* Tl4In2Cr3HfTi2Se16 (P-1), (001) facet, slab: large: r2SCAN E_ads(H) from r2SCAN -0.32 eV, ΔE_OH* (r2SCAN) 0.65 eV, r2SCAN adsorption energy of H relative to that of OH -0.97 eV
* Ni2RhSi6 (I4/mmm): r2SCAN modulus of rigidity (G) 65 GPa, tensile modulus 172 GPa
* W5MnC6 (P-62m): r2SCAN largest atomic magnetic moment 0.95 Bohr magnetons, saturation magnetization 0.00 T, abs(P(EF)) 0.00 %, magnetic energy difference ΔE = E_other − EFM (lowest-energy other order) -5 meV per magnetic atom
* YRhO3 (Pnma): HSE06 theoretical Eg (direct) 2.63 eV, theoretical Eg^SOC 2.60 eV
* BaSe2 (P63/mmc): HSE06+D3 E_f -1.41 eV/atom
* CsCl-type TiFe, (221) facet, spin-unpolarized: r2SCAN work function φ 3.98 eV
* NiPt3 (R-3m): r2SCAN atomic volume 14.4 Å^3/atom
* K2PdSb2 (Cmcm), (130) facet: r²SCAN+rVV10 γ_surf 0.41 J/m^2
* Sr3IrO6 (R-3): r²SCAN+rVV10 largest atomic magnetic moment 1.21 Bohr magnetons, saturation magnetization 0.00 T, magnetic energy difference ΔE = E_other − EFM (lowest-energy other order) -18 meV per magnetic atom
* Sc3V6C8 (P-31m), (2-1-12) facet: r2SCAN γ_surf 1.83 J/m^2
* MnPd14PtS16 (C2): r2SCAN largest atomic magnetic moment 4.10 Bohr magnetons, saturation magnetization 0.00 T, abs(P(EF)) 0.00 %, magnetic energy difference ΔE = E_other − EFM (lowest-energy other order) -7 meV per magnetic atom
* CaHf2ZrN4 (P21/m), (210) facet: r2SCAN γ_surf 1.37 J/m^2
* Be2BPN4 (Pc): TASK theoretical energy difference ΔEg between the smallest direct and fundamental band gaps in TASK 0.00 eV
* Ta2Co3Ga (P63/mmc), (10-12) facet: RPBE (remark: on (10−12), next to Co and Ta, at a higher saddle than the lowest, with the bond at 1.82 Å) ETS for N2 dissociation in RPBE 0.35 eV
* Bi4Sb3Br21 (R3): r²SCAN+rVV10 ρ_calc 5.09 g/cm3, E_compound − E_competing phases 39 meV/atom, cohesive energy per atom 2.49 eV/atom
* marcasite-type RuN2, (001) facet: r2SCAN γ_surf 1.49 J/m^2